Simulation summary

Si(111) slab, H-capped slab of thickness 18.9 Å by AM05 -> CBM depth below vacuum 3.8 eV
delafossite CuGaO2(11-20) slab, d_slab = 7.4 Å by optB88-vdW -> CBM depth below vacuum 4.4 eV
GaAl2As3(100) slab [Imm2], d_slab = 6.1 Å by HSE06@PBE -> CBM depth below vacuum 4.7 eV
CdZnTe2(11-20) slab [P3m1], d_slab = 8.8 Å by r2SCAN+D3(BJ) -> CBM depth below vacuum 3.4 eV
InN, film with its surfaces parallel to the (10-10) planes, ~12 Å thick, outermost In replaced by Ga by r2SCAN -> CBM depth below vacuum 5.1 eV
InS [C2/m], ultrathin sheet, 1 layer thick by PBEsol+D3 -> CBM depth below vacuum 3.6 eV
WMoS4 [Cm], ultrathin sheet, 1 layer thick by PBE -> CBM depth below vacuum 4.0 eV
Al3AsSb2 [Imm2], (010) surface, 6.4 Å film by rSCAN -> CBM depth below vacuum 5.0 eV